First-principles data

r²SCAN predicts that the (211) surface of KB6 (space group Pm-3m) has a work function of 3.89 eV.
r²SCAN gives the (421) surface of LiTi3O6 (space group C2/c) a work function of 3.11 eV.
r²SCAN gives the (11-20) surface of Fe5Co4Ge (space group R-3m) a work function of 4.81 eV.
r²SCAN predicts that the (101) surface of W5Si3 (space group I4/mcm) has a work function of 4.68 eV.
r²SCAN predicts that the (10-10) surface of ThAl3 (space group P6_3/mmc) has a work function of 3.09 eV.
r²SCAN predicts that the (010) surface of Ti3VMo (space group P21/m) has a work function of 4.29 eV.
r2SCAN+rVV10 predicts that the (110) surface of La3GaO (space group Pm-3m) has a work function of 2.55 eV.
r²SCAN predicts that the (211) surface of Ca2SnGe2 (space group P4/mbm) has a work function of 3.66 eV.
r²SCAN gives the (112) surface of ScNiIrSi3 (space group I4/mmm) (NSP calculation) a work function of 4.17 eV.
r²SCAN gives the (101) surface of Th2In (space group I4/mcm) a work function of 3.25 eV.
r²SCAN predicts that the (10-12) surface of Mn2Co3Al (space group P-3m1) has a work function of 4.61 eV.
r²SCAN gives the (101) surface of Y2Zr3Si4 (space group P41212) a work function of 4.16 eV.
r²SCAN gives the (100) surface of DyRh2Si2 (space group P4/nmm) a work function of 4.18 eV.
r²SCAN predicts that the (110) surface of Mg4In3 (space group Immm) has a work function of 3.78 eV.
r²SCAN predicts that the (201) surface of Ta3Ga2 (space group P4/mbm) has a work function of 4.64 eV.
r²SCAN gives the (110) surface of Sc5Se3 (space group Pnma) a work function of 3.04 eV.
r2SCAN+rVV10 gives the (10-14) surface of SmThN2 (space group R-3m) a work function of 2.19 eV.
r²SCAN gives the (10-10) surface of GaHf3N2 (space group P63/mmc) a work function of 3.31 eV.
r²SCAN predicts that the (100) surface of MnCoB (space group Fmmm) has a work function of 4.98 eV.
r²SCAN gives the (111) surface of CsCl-type TiCo a work function of 3.62 eV.
r²SCAN predicts that the (001) surface of Ca2LaRh (space group Cmcm) has a work function of 2.57 eV.
r²SCAN predicts that the (110) surface of Pb2PtO6 (space group Pnnm) has a work function of 6.80 eV.
r²SCAN gives the (10-10) surface of YHfCoAs2 (space group P6_3mc) (NSP calculation) a work function of 4.08 eV.
r²SCAN gives the (01-16) surface of Hf6C (space group P-3m1) a work function of 3.48 eV.
r²SCAN gives the (112) surface of ScRu2Al (space group P4/mmm) a work function of 3.95 eV.
r²SCAN gives the (20-1) surface of Ho2Ta2C3 (space group C2/m) a work function of 2.85 eV.
r²SCAN gives the (112) surface of HfAu (space group P4/mmm) a work function of 3.96 eV.
r²SCAN predicts that the (111) surface of Co8N (space group Fm-3m) has a work function of 5.17 eV.
r²SCAN gives the (110) surface of ScMg2Zn (space group F-43m) a work function of 3.90 eV.
r²SCAN gives the (221) surface of ScMg3Pt4 (space group Pmma) a work function of 4.21 eV.
r²SCAN gives the (110) surface of ScZr4Te8 (space group C2/m) a work function of 4.51 eV.
r2SCAN+rVV10 predicts that the (001) surface of InGaBi2 (space group P-4m2) has a work function of 4.45 eV.